Simulation summary

r2SCAN gives MgH(BH₄) (P2₁, monoclinic) a volumetric mass density of 1.05 g cm⁻³, a formation energy ΔE_cp relative to the most competing phases of 75 meV atom⁻¹ and a cohesive energy of 2.98 eV per atom.
r²SCAN+U predicts that MgMn₂PdO₆ (Cmmm, orthorhombic) has a volumetric mass density of 5.49 g cm⁻³ and a Fermi-level density of states of 0.037 per eV per atom.
r²SCAN+rVV10 predicts that Cs₄Au₆S₅ (P31m, trigonal) has a volumetric mass density of 6.59 g cm⁻³, a formation energy ΔE_cp relative to the most competing phases of -2 meV atom⁻¹ and a cohesive energy of 3.50 eV per atom.
r2SCAN gives scheelite-type dysprosium niobate a volumetric mass density of 7.17 g cm⁻³ and a formation energy ΔE_cp relative to the most competing phases of -111 meV atom⁻¹.
r²SCAN+U predicts that SrCaFe2O5 (Cm) has a volumetric mass density of 4.52 g cm⁻³ and a formation energy ΔE_cp relative to the most competing phases of 11 meV atom⁻¹.
r2SCAN predicts that BaGdCuTe₃ (Cmcm, orthorhombic) has a volumetric mass density of 6.42 g cm⁻³ and a cohesive energy of 4.26 eV per atom.
r²SCAN+U gives ZnCo₃Fe₈O₁₆ (P4̄m2, tetragonal) a volumetric mass density of 5.20 g cm⁻³ and a formation energy ΔE_cp relative to the most competing phases of 11 meV atom⁻¹.
r²SCAN+U predicts that CeTi₂O₆ (C2/m, monoclinic) has a volumetric mass density of 4.90 g cm⁻³ and a formation energy ΔE_cp relative to the most competing phases of 7 meV atom⁻¹.